## HfZr2TiN4 (C2/m), (010) surface, 4.7 Å film
PBEsol results
work function: 3.30 eV

## ZrPdNiSn (F4̄3m, cubic), (110) facet, t_film = 9.1 Å
LDA results
work function: 4.29 eV

## HfTiSi, slab model of the (101) surface, ~10 Å thick, indexed on the ordered crystal's axes, outermost Ti replaced by Ta
HSE06 results
work function: 3.40 eV

## TiRh₃ (P6₃/mmc, hexagonal), (101̄0) facet, t_film = 9.4 Å
r²SCAN results
work function: 4.27 eV